DFT results

When Mg2Hg3Se5 (I-4m2) is calculated with r²SCAN+rVV10, the particle elongation (Gibbs–Wulff construction) is 1, the equilibrium morphology flatness is 1.61, the area fraction of the dominant facet family in the Wulff shape is 38 %, the average surface energy of the equilibrium crystal shape is 0.37 J m-2, the 5 nm particle formation energy is -0.618 eV/atom and the particle sphericity from the Wulff construction is 0.86.